| formula | symmetry | case | functional | remark | result |
|---|---|---|---|---|---|
| La2IrRhP2O2 | P-4m2 | Mn substituting for Rh, 1 in 4 | DFT-r2SCAN | - | density of states within about 0.4 eV of the Fermi energy 0.267 states/eV per atom |
| Sn7Cu2Sr3 | P2/m | neutral Cu vacancy, calculated in a cell of 24 atoms | MGGAC | - | density of states within about 0.4 eV of the Fermi energy 0.384 states/eV per atom |
| Mo2Si | I4/mcm | substitutional Cr impurity at the Mo site, 1/16 substitution | BEEF-vdW | - | density of states within about 0.4 eV of the Fermi energy 0.795 states/eV per atom |
| IrNb3 | Pm-3n | substitutional Re impurity at the Nb site, 1/24 substitution | r2SCAN-L | - | density of states within about 0.4 eV of the Fermi energy 0.794 states/eV per atom |
| SnTi2Mg | P4/mmm | - | DFT (LDA) | - | density of states within about 0.4 eV of the Fermi energy 1.070 states/eV per atom |
| TiZrSe3Te | P3m1 | - | DFT (LDA) | doubtful | density of states within about 0.4 eV of the Fermi energy 0.307 states/eV per atom |
| Nb4Ta2CN5 | C2/m | - | r2SCAN+SOC | - | density of states within about 0.4 eV of the Fermi energy 0.276 states/eV per atom |
| AlFe2Si | Pm-3m | - | DFT (LDA) | - | density of states within about 0.4 eV of the Fermi energy 0.847 states/eV per atom |
| Ti6GaSn2 | P31m | - | HSE12s | - | density of states within about 0.4 eV of the Fermi energy 0.647 states/eV per atom |
| LaCuO3 | R-3c | W substituting for La, 1 in 8 | r2SCAN+SOC | - | density of states within about 0.4 eV of the Fermi energy 0.270 states/eV per atom |
| In2Au3Ni4 | C2/m | - | HSEsol | - | density of states within about 0.4 eV of the Fermi energy 0.321 states/eV per atom |
| Ti6N | C2/m | - | DFT-r2SCAN | - | density of states within about 0.4 eV of the Fermi energy 0.824 states/eV per atom |
| AlB2-type VB2 | P6/mmm | Co substituting for V, 1 in 8 | DFT-PBEsol | - | density of states within about 0.4 eV of the Fermi energy 0.436 states/eV per atom; spin polarization P close to the Fermi level -2.17 %; net μ_spin per cell 1.995 μ_B; maximum local spin moment 0.911 μ_B |
| 1T-niobium diselenide | - | - | MN12-SX | - | density of states within about 0.4 eV of the Fermi energy 0.450 states/eV per atom |
| Co2AlGe | Fm-3m | - | BEEF-vdW | - | density of states within about 0.4 eV of the Fermi energy 0.436 states/eV per atom; spin polarization P close to the Fermi level 25.20 %; maximum local spin moment 0.653 μ_B |
| Cu3Au-type Ir3Sc | - | neutral Sc vacancy, calculated in a cell of 32 atoms | r2SCAN+SOC | - | density of states within about 0.4 eV of the Fermi energy 0.883 states/eV per atom |